Relaxed structures from a DFT study of interstitial O near the interface of amorphous Al2O3 on amorphous InGa3Zn2O8

They can include metastable forms and reference structures, such as a clean host or a free molecule. Learned potentials proposed many of the starting structures, and made any amorphous part.

A periodic cell (Al104Ga60In20O317Zn40, charge -1, net moment 1 μB), relaxed in HSE06:
541
Lattice="11 11 0 -11 11 0 0 0 25.3497" pbc="T T T"
Ga -2.636 3.946 0.242
O 7.858 9.345 0.225
O -3.144 9.373 0.222
Ga -2.641 14.934 0.21
O 0.273 9.904 0.285
O 0.27 20.893 0.269
In 2.534 3.903 0.392
In 2.524 14.882 0.416
O -5.385 7.198 0.733
O 5.59 7.189 0.687
Zn -3.47 11.321 0.696
Zn 7.51 11.287 0.693
Zn -7.405 11.676 0.658
Zn 3.584 11.65 0.673
Ga -1.427 9.089 0.922
Ga -1.423 20.07 0.923
Ga 3.452 7.339 1.003
Ga -5.461 16.247 0.959
Ga 5.53 16.239 0.951
Ga 3.424 18.329 0.978
O 3.682 5.465 1.122
O -2.063 16.481 1.148
O 3.675 16.463 1.112
O -2.054 5.498 1.151
In -0.026 6.202 1.235
O 1.514 7.723 1.183
O -5.205 14.195 1.19
O 5.776 14.168 1.206
In -0.033 17.177 1.228
O 1.498 18.704 1.167
O -2.038 2.858 1.615
Zn -0.089 2.876 1.649
O -8.027 13.302 1.65
O -2.023 13.849 1.582
O 0.328 0.989 1.727
O -7.723 10.108 1.72
O 0.335 11.988 1.746
O 2.963 13.279 1.676
Zn -0.076 13.873 1.652
O 3.282 10.095 1.76
Zn -9.567 9.68 1.876
Zn 1.43 9.69 1.9
O -2.027 10.545 2.142
O 8.964 10.525 2.139
O 6.26 11.325 2.195
O -4.72 11.364 2.193
O 0.726 4.48 2.314
O -1.141 7.805 2.317
O 0.737 15.473 2.342
O -1.131 18.785 2.324
Ga -4.957 13.112 2.613
Ga 6.02 13.071 2.619
O -7.086 7.81 2.743
O -5.032 5.499 2.786
Zn -2.703 6.392 2.786
O 3.93 7.794 2.797
O -5.024 16.526 2.803
Zn -2.716 17.39 2.767
O -3.757 7.99 3.105
O 7.242 7.971 3.139
Ga -0.724 11.386 3.146
Ga 10.276 11.372 3.118
Zn -2.346 3.619 3.319
Ga -5.398 7.283 3.297
Zn -2.294 14.65 3.272
Ga 5.604 7.286 3.424
Ga -7.152 9.866 3.432
Ga -8.175 13.027 3.434
Ga 3.844 9.831 3.479
In -3.718 10.001 3.465
In 7.275 9.984 3.466
Ga 2.816 12.988 3.461
O 0.366 9.843 3.601
O 0.364 20.828 3.575
O -6.354 13.559 3.847
O 0.913 6.741 3.877
O -3.721 13.46 3.936
O 4.636 13.516 3.867
Zn -6.243 15.6 3.933
Zn 4.774 15.554 3.925
O 0.946 17.717 3.893
Ga 1.232 4.819 4.044
Ga -0.321 8.093 3.956
O 7.243 13.388 3.965
Ga -0.295 19.066 3.962
O 2.872 11.325 4.149
O -8.118 11.36 4.101
Ga 1.252 15.806 4.084
O -1.048 1.802 4.274
O -2.357 5.205 4.319
Zn 2.762 7.123 4.346
O -1.014 12.848 4.289
O -2.303 16.217 4.302
Zn 2.802 18.125 4.298
O -5.587 9.737 4.367
O 5.42 9.663 4.393
O 1.729 2.941 4.54
O 3.056 5.201 4.616
O 1.749 13.934 4.574
O 3.091 16.191 4.668
O -2.381 10.678 4.941
O -8.05 8.918 4.995
O 8.593 10.62 4.967
O -5.894 7.203 5.122
O 2.967 8.89 5.066
Zn 1.601 10.309 5.134
Zn -9.394 10.353 5.077
Ga -2.722 12.514 5.212
Ga 8.265 12.455 5.244
O 5.145 7.141 5.25
O -1.044 8.021 5.609
Ga -5.553 13.448 5.559
Ga 5.469 13.408 5.574
O 5.877 15.222 5.637
O -5.109 15.252 5.643
O -0.966 18.993 5.641
Zn -0.356 2.895 5.827
O 0.446 4.684 5.753
O 0.519 15.672 5.832
Ga -6.396 8.842 5.948
Zn -0.304 13.881 5.892
Ga 4.636 8.791 6.023
O -4.395 12.133 6.074
In -3.228 4.952 6.237
O 6.608 12.096 6.155
In -3.193 15.936 6.192
Zn 4.781 16.863 6.408
O -2.283 2.811 6.505
In 2.361 3.854 6.481
Zn -0.303 6.331 6.534
O -2.269 13.829 6.526
In 2.437 14.839 6.519
Zn 4.787 5.79 6.568
Zn -0.257 17.306 6.628
In 9.027 9.485 6.706
In -1.898 9.582 6.708
O 0.535 10.31 6.69
O -6.992 13.446 6.719
O 4.028 13.411 6.746
O 0.618 21.312 6.665
O -6.475 10.437 6.968
O 4.537 10.379 7.023
O 7.027 9.076 7.239
O -3.916 9.181 7.216
O 0.897 2.45 7.383
O 1.267 7.113 7.364
Ga -4.708 10.82 7.374
O -1.815 5.68 7.471
Ga 6.31 10.755 7.471
O 0.968 13.439 7.469
O -1.837 16.673 7.468
O 1.331 18.069 7.471
O -4.703 6.019 7.625
O 3.408 5.114 7.691
Zn -9.478 11.616 7.723
O 3.615 16.078 7.734
Ga 0.87 19.774 7.73
O -6.774 8.036 7.753
Ga 0.811 8.771 7.779
Zn 1.529 11.562 7.781
O -4.711 16.864 7.804
O 4.217 7.977 7.885
O -2.13 11.248 8.105
O 8.733 11.199 8.084
Ga -6.567 12.919 8.418
O -0.866 19.902 8.441
O -0.911 8.854 8.51
Ga 4.431 12.914 8.463
In -2.905 13.202 8.539
In 7.993 13.194 8.492
Ga -7.138 9.77 8.641
Zn 2.73 6.675 8.658
Ga 3.864 9.74 8.7
O -4.868 12.193 8.67
O 6.099 12.155 8.735
Zn 2.868 17.701 8.712
In -4.815 7.817 8.766
In 6.147 7.742 8.914
O -8.948 9.487 8.902
O 2.02 9.558 8.865
O -7.86 11.734 8.863
O 3.159 11.722 8.916
Ga 5.43 15.832 8.925
O -3.896 3.995 9.008
Ga 0.302 2.713 9.147
Zn -2.208 5.108 9.25
Ga -5.358 15.757 9.21
Ga 0.421 13.704 9.253
Zn -2.143 16.173 9.311
O -3.738 14.922 9.367
O -1.401 3.182 9.54
O 0.222 0.854 9.626
O -5.512 9.708 9.588
O 5.518 9.701 9.612
O -1.281 14.21 9.571
O -6.517 14.296 9.63
O 4.491 14.297 9.661
O 1.513 3.929 9.755
Ga -1.403 10.902 9.814
Ga 9.567 10.927 9.759
O 0.255 11.846 9.764
O -6.136 6.297 9.94
O 1.634 14.935 9.877
O -3.085 18.275 9.9
Ga -1.381 18.928 9.906
O -3.212 7.29 9.959
Ga -1.479 7.865 9.956
O 5.006 6.17 10.181
O -0.68 17.287 10.168
Zn -9.117 11.024 10.328
O -0.941 6.184 10.419
Zn 1.924 11.01 10.383
O 1.94 7.003 10.491
Zn -4.684 11.237 10.556
Zn 6.277 11.239 10.611
O -2.754 12.013 10.574
O 8.208 11.989 10.583
Ga 3.002 3.357 10.72
O 2.238 17.861 10.728
Ga 3.103 14.32 10.859
O -1.231 9.444 11.029
O -1.126 20.496 10.973
In 0.805 5.38 11.216
In 0.766 16.372 11.243
O -8.073 9.798 11.341
O 3.001 9.767 11.337
O -8.61 12.76 11.45
O 2.432 12.726 11.527
In -1.857 2.592 11.689
Zn -3.186 6.264 11.719
In -1.88 13.68 11.669
Ga 4.367 17.375 11.733
Zn -3.191 17.567 11.776
O 3.171 4.737 11.916
Ga 2.244 8.21 11.854
Ga 4.646 6.227 12.02
O -5.703 11.963 12.014
Ga 2.203 19.278 11.963
O -0.038 3.557 12.108
O -2.866 4.405 12.142
O 5.286 12.008 12.104
O 0.068 14.453 12.108
O 3.556 15.646 12.07
O -2.424 15.825 12.059
O 6.104 7.456 12.2
O -4.952 6.873 12.38
Zn -7.356 11.165 12.495
Zn 3.609 11.167 12.537
O -0.695 1.09 12.813
Ga 1.059 1.605 12.767
Ga 1 12.6 12.776
Ga -1.138 9.006 12.872
Ga -1.081 20.207 12.857
O 3.466 7.374 12.99
O -7.478 7.49 13.018
O -2.48 7.739 12.992
O 0.655 8.297 12.973
O -0.826 12.167 13.001
O -2.459 19.012 12.992
O 0.636 19.336 13.042
O -5.201 16.14 13.157
O 0.718 5.643 13.335
Ga -5.017 12.981 13.347
O -3.346 13.678 13.26
O 0.621 16.662 13.33
Ga -4.258 8.171 13.521
O -9.037 11.135 13.507
O 1.87 11.065 13.5
Ga 6.205 12.756 13.477
Ga 6.791 8.449 13.582
Zn 3.172 3.986 13.686
O -4.3 9.962 13.732
O 8.045 13.085 13.651
O 5.99 14.586 13.73
Al -2.837 15.356 13.687
Al -3.215 4.064 13.843
Zn 4.157 15.134 13.796
Al 0.098 4.105 13.874
O 6.642 10.23 13.861
Al 0.256 15.046 13.897
O 1.441 2.894 14.02
O -6.103 14.294 13.955
O 1.454 13.763 14.073
Al 0.741 7.079 14.286
Al 0.651 18.079 14.348
O -1.193 9.918 14.48
O 9.766 10.106 14.453
O -1.513 4.075 14.603
Ga 9.46 11.989 14.597
O -1.359 14.883 14.585
O -3.322 16.683 14.741
O -3.534 5.593 14.807
Al -7.256 7.531 14.848
Al 3.716 7.49 14.828
Ga -1.272 11.785 14.773
O 4.035 5.714 15.03
O 5.765 7.548 14.992
Al -5.177 16.604 14.976
O 4.205 16.721 15.041
O -5.211 7.61 15.099
O 3.394 9.314 15.08
O -7.597 9.357 15.067
Al -8.965 10.534 15.136
Al 2.034 10.485 15.131
O -5.351 12.292 15.085
Al -4.408 10.823 15.228
O 5.574 12.376 15.226
O -0.642 7.252 15.326
O 2.091 17.833 15.283
O 2.047 6.929 15.39
O -0.694 18.348 15.43
Al 6.561 10.892 15.456
O 3.353 14.446 15.56
Al -5.127 5.81 15.663
Al -2.209 6.474 15.684
O -0.41 1.985 15.837
O 3.112 3.524 15.755
O -2.819 11.434 15.842
Al 1.618 13.528 15.849
O 0.898 15.305 15.849
Al 1.493 2.599 15.873
O 0.726 4.355 15.898
Al -6.19 13.815 15.882
Al 2.573 16.163 15.869
Al -2.311 17.622 15.916
Al 2.514 5.234 15.964
Al -0.975 8.923 16.009
O 8.16 11.412 15.996
O -8.686 12.026 16.025
O -0.311 12.875 16.022
Al -1.045 20.082 15.973
O 0.722 20.718 16.037
O -2.679 8.19 16.107
O 8.227 8.382 16.055
O 0.732 9.675 16.072
O 2.398 11.943 16.054
Al 4.857 13.722 16.215
O -5.054 15.208 16.206
Al -1.109 3.641 16.4
Al -1.103 14.576 16.393
O -5.166 9.818 16.462
O 5.761 9.778 16.508
O 5.859 15.158 16.527
Al 6.539 8.148 16.714
Al -4.353 8.225 16.728
Al -6.852 9.429 16.69
Al 4.1 9.379 16.719
O -2.807 13.928 16.948
O -1.856 16.189 16.913
O -2.82 2.922 16.99
O -1.962 5.233 16.953
O -6.914 7.709 16.98
O 4.162 7.683 17.06
O -3.996 17.42 17.121
O -4.285 6.398 17.207
Al -3.623 15.53 17.229
Al -3.613 4.465 17.381
Al -2.929 12.267 17.43
Al 8.082 12.274 17.532
O -6.51 13.047 17.505
O -8.003 10.284 17.602
O 2.665 16.342 17.611
O 2.597 5.383 17.699
O 2.987 10.206 17.681
O 4.415 12.973 17.708
Al 1.245 20.698 17.749
O 1.62 2.605 17.816
Al 1.243 9.643 17.79
Al -8.133 12.14 17.827
O 1.698 13.593 17.774
Al 2.809 12.037 17.934
O -0.727 9.126 18.098
Al 2.94 18.024 18.131
O -0.734 20.168 18.075
O -0.582 3.512 18.233
Al 2.973 7.037 18.195
O -0.521 14.507 18.189
O 1.501 19.031 18.224
O 1.495 7.994 18.295
O -4.333 11.635 18.284
O 6.635 11.636 18.325
Al 1.254 4.379 18.403
O 6.89 8.54 18.449
O -1.534 11.842 18.447
Al 1.305 15.36 18.36
O -4.069 8.571 18.456
O 9.471 11.881 18.536
Al 0.048 12.82 18.47
Al 0.044 1.844 18.574
O 0.183 5.772 18.636
O -10.024 11.234 18.611
O 1.004 11.233 18.572
O 0.255 16.773 18.613
Al -3.669 6.875 18.943
Al -1.43 16.093 18.894
Al -3.621 17.865 18.899
Al -0.136 18.489 18.922
Al -1.463 5.102 18.99
Al -0.165 7.471 18.997
O -3.394 15.814 19.009
O -1.876 17.908 19.041
O -3.401 4.818 19.107
O -1.929 6.909 19.136
Al -5.712 12.637 19.081
Al 5.244 12.57 19.244
Al -1.449 10.287 19.323
Al 9.572 10.283 19.336
Al -4.519 10.106 19.358
Al 6.48 10.069 19.362
O -6.172 9.398 19.641
O -7.423 12.032 19.557
O 4.831 9.382 19.683
O 3.507 11.941 19.694
O 3.585 6.832 19.815
O 3.549 17.832 19.758
O 1.961 4.287 20.112
O -4.953 6.478 20.107
O 6.089 6.468 20.071
O 6.057 13.947 20.15
O -4.908 13.95 20.083
O 1.997 15.256 20.073
O -2.94 10.101 20.209
O 8.069 10.071 20.199
O 0.579 12.922 20.21
O 0.583 1.923 20.283
Al -9.927 11.171 20.483
Al 1.077 11.184 20.464
Al -4.709 15.729 20.471
Al 6.235 15.737 20.538
Al -6.01 7.879 20.63
Al 5.031 7.851 20.648
O -8.747 9.823 20.599
O 2.179 9.763 20.596
Al -7.07 10.595 20.611
O -5.179 11.513 20.568
O 5.855 11.496 20.633
O -1.131 15.751 20.634
O 0.29 18.576 20.647
O -1.127 4.719 20.706
O 0.276 7.52 20.714
Al 3.856 10.465 20.691
Al 3.051 5.521 20.841
O -0.468 10.353 20.755
Al 3.032 16.528 20.811
O -0.466 21.341 20.781
Al 1.385 14.05 21.235
Al 1.405 3.058 21.273
O 4.471 4.603 21.375
Al -4.332 12.862 21.436
O 4.455 15.635 21.406
Al 1.825 8.174 21.546
Al 6.671 12.855 21.492
Al 0.109 16.897 21.466
Al 1.834 19.195 21.515
Al 0.146 5.842 21.554
O -4.672 8.622 21.617
O 6.36 8.597 21.63
O 1.906 6.282 21.944
O -7.326 8.174 21.886
O 3.689 8.254 21.89
Al -3.296 9.585 21.871
Al 7.711 9.593 21.873
O 1.858 17.265 21.891
O -3.73 4.902 22.05
O -2.651 13.356 21.96
O 8.342 13.369 21.998
O -3.704 15.888 22.007
Al -2 15.241 22.127
Al -2.044 4.241 22.169
O -8.217 13.446 22.248
O -9.909 11.415 22.285
O 1.092 11.436 22.259
O 2.761 13.48 22.263
O 0.516 4.01 22.418
O -6.971 10.966 22.448
O 0.435 14.956 22.373
O 4.005 10.963 22.479
Al -0.282 10.195 22.576
Al -6.767 14.391 22.637
Al -0.284 21.189 22.593
O -1.809 9.066 22.698
Al 4.217 14.408 22.664
O -1.13 17.07 22.724
O -1.81 20.074 22.716
O -1.126 6.046 22.785
O -3.799 11.098 22.837
O -5.278 13.461 22.819
O 7.206 11.106 22.856
O 5.707 13.47 22.854
O 0.913 8.862 23.045
Al -8.423 11.817 23.031
Al 2.563 11.846 23.037
O 0.911 19.844 23.028
O 5.092 6.416 23.387
Al -2.484 12.356 23.439
Al -4.345 16.769 23.415
Al -4.347 5.782 23.463
O -5.915 6.408 23.474
Al -1.672 7.493 23.545
Al -6.709 7.925 23.484
Al 4.291 7.928 23.484
Al -5.524 10.819 23.501
Al 5.469 10.816 23.508
Al 8.521 12.363 23.473
Al -1.679 18.487 23.533
O -0.976 11.479 23.861
O 10.026 11.484 23.877
O -1.682 14.815 23.941
O -1.681 3.792 23.962
O -3.342 7.13 24.039
O -3.341 18.108 24.027
Al 0.084 3.983 24.082
O -5.55 9.163 24.147
O 5.458 9.161 24.142
Al 0.085 14.96 24.058
O -6.886 14.489 24.398
O 4.105 14.482 24.426
O 2.966 8.028 24.645
O 2.956 19.03 24.633
O -8.845 11.552 24.685
O 2.147 11.553 24.688
O -4.306 4.596 24.849
Al 1.135 8.406 24.784
O -3.414 12.916 24.848
Al -5.23 13.606 24.751
Al 5.759 13.585 24.776
O -4.315 15.595 24.815
Al 1.123 19.391 24.768
O -5.821 11.874 24.885
O 5.17 11.856 24.902
O 7.577 12.902 24.875
O 0.973 5.162 25.015
O -0.656 7.722 24.983
Al 6.644 8.186 25.041
O 0.97 16.136 25.007
O -0.661 18.702 24.975
O 0.561 2.598 25.066
Al -4.358 8.203 25.06
O 0.553 13.587 25.066
Al 0.443 0.754 25.211
Al 0.436 11.749 25.221
